Computed values

compound & space group & case & theory & result & experimental value \\
\hline
CsKH2Br4 & I422 & - & DFT-HSE06 & lattice constant a 7.653 Å; lattice constant c 9.012 Å; density 3.106 g/cm³; mean distance to the nearest neighbour 2.190 Å & - \\
monoclinic AsSe (arsenic monoselenide) & C2/c, no. 15 & at p = 3 GPa & r2SCAN+D3(BJ) & lattice constant a 9.953 Å; lattice constant b 8.703 Å; lattice constant c 9.067 Å; density 5.371 g/cm³; mean distance to the nearest neighbour 2.378 Å; mean distance from the Se site to its 2 nearest neighbours 2.381 Å & AsSe (monoclinic, P21/c) at ambient pressure: density 4.811 g/cm³ \\
orthorhombic Hf$_2$NbFe$_4$Ge$_4$ & Immm, no. 71 & NSP calculation & DFT-r2SCAN & lattice constant a 3.827 Å; lattice constant b 6.446 Å; lattice constant c 12.80 Å; density 10.14 g/cm³; mean distance to the nearest neighbour 2.452 Å & - \\
PdNiAu6 & I4/mmm & - & DFT-PBEsol & lattice constant a 4.031 Å; lattice constant c 15.62 Å; density 17.62 g/cm³; mean distance to the nearest neighbour 2.754 Å & - \\